Simulation summary

When K<sub>3</sub>SeO<sub>4</sub>F in I4/mcm, #140 is calculated with HSE, the lattice constant a is 7.389 Å, the lattice constant c is 11.53 Å, the density is 2.946 g/cm³ and the mean distance to the nearest neighbour is 2.128 Å.
When BaSr2Ti3O9 in P-3m1 (+2.4% biaxial strain in the (0001) plane) is calculated with r²SCAN, the lattice constant a is 5.711 Å, the lattice constant c is 6.735 Å, the density is 5.239 g/cm³, the mean distance to the nearest neighbour is 2.148 Å, the shortest distance from Ba to its first shell of neighbours is 2.814 Å and the longest distance from Ba to its first shell of neighbours is 2.855 Å.